* strontium nickel tungstate (Sr₂NiWO₆) [I4/m], -1% uniaxial strain along [001]: vdW-DF-cx (remark: doubtful) average electron effective mass 0.73 mₑ
* Cs3LiPd2H4 [Amm2]: vdW-DF3-opt1 average electron effective mass 0.36 mₑ
* AsAuO₆Sr₂ [C2/m]: PBEsol (remark: doubtful) average electron effective mass 3.52 mₑ
* SrZrSbAsO8 [Cm]: AM05 average electron effective mass 0.64 mₑ
* YGaO₃ (yttrium gallium oxide) [P4mm]: LDA average electron effective mass 0.33 mₑ
* SnTiO₄ (tin titanium oxide) [Cc]: PBEsol average electron effective mass 3.87 mₑ
* B₃Ga₂N₆Sc [P-62m], on the lattice of Ga2AlB3N6: r2SCAN+D3(BJ) (remark: doubtful) average electron effective mass 1.25 mₑ
* ZrGeO4 [P4/nbm], +2% biaxial strain in the (001) plane: HSE06 average electron effective mass 1.53 mₑ
* C₆H₅PO₃ [P2₁/m], at 1 GPa: r2SCAN+D3(BJ) (remark: doubtful) average electron effective mass 2.19 mₑ
* 1T-platinum disulfide, +2% biaxial strain in the (10-10) plane: GLLB-SC (remark: doubtful) average electron effective mass 0.33 mₑ
* ordered Cd₀.₄Mg₀.₆S₀.₆Se₀.₄ [Imm2], -1.6% biaxial strain in the (010) plane: PBEsol average electron effective mass 0.18 mₑ
* thallium hexafluoroantimonate (TlSbF₆) [R-3]: r²SCAN average electron effective mass 1.00 mₑ
* intermetallic MgTiIrGa [F-43m]: PBEsol average electron effective mass 0.89 mₑ
* B4 zinc oxide, +1.5% shear strain between [11-20] and [1-100]: TASK average electron effective mass 0.25 mₑ [experimental value: unstrained ZnO (wurtzite, P63mc): electron mass = 0.27 m_e]
* ordered Ga₀.₆Al₀.₄P₀.₈As₀.₂ [R3m], on the lattice of In3Al2P4As: LAK average electron effective mass 0.11 mₑ
* BInN₂ [P3m1]: PBEsol+SOC average electron effective mass 0.18 mₑ
* K₂CaPbI₆ (potassium calcium lead iodide) [Fm-3m]: SCAN average electron effective mass 0.35 mₑ
* InLi₂NaRb₄Te₄ [I-42m]: WC average electron effective mass 0.49 mₑ
* Be₂Mg₃Se₂Te₃ [R3m], -1% biaxial strain in the (0001) plane: HSE06 average electron effective mass 0.24 mₑ
* GeO₄Zn₃ [P1]: r²SCAN average electron effective mass 0.49 mₑ
* Ga₂SeTe₂ [Imm2], +1.5% uniaxial strain along [100]: PBEsol (remark: doubtful) average electron effective mass 0.11 mₑ
* Hf6N6TeS2 [P-31m]: PBEsol average electron effective mass 0.42 mₑ
* Rb₃AuGe₄ (rubidium gold germanide) [Pmmn]: LDA average electron effective mass 0.70 mₑ
* hexagonal zinc selenide, -0.75% uniaxial strain along [1-100]: optB88-vdW average electron effective mass 0.09 mₑ [experimental value: unstrained ZnSe (zincblende): electron mass = 0.17 m_e (density-of-states)]